Calculated properties

Q: What does PET-MAD-S 1.6 (machine-learned potential) give for α-molybdenum disilicide (uniaxially strained by +1.2% along [001])?
A: The lowest optical phonon at the zone centre (negative if imaginary) is 270.8 cm⁻¹.

Q: What does MACE-MPA-0 (machine-learned potential) give for Zn₉Co₂K [P6/mmm]?
A: The lowest optical phonon at the zone centre (negative if imaginary) is -44.56 cm⁻¹.

Q: What does DFT (LDA) give for 1T-TiSe2 [P-3m1]?
A: The lowest optical phonon at the zone centre (negative if imaginary) is 143.3 cm⁻¹.

Q: What does DFT-PBEsol give for Li₂BaS₂ [P-3m1]?
A: The lowest optical phonon at the zone centre (negative if imaginary) is 128.2 cm⁻¹, the mean electronic relative permittivity is 4.615, the long-wavelength refractive index (mean over directions) is 2.148 and the birefringence (extraordinary less ordinary index) is -0.011.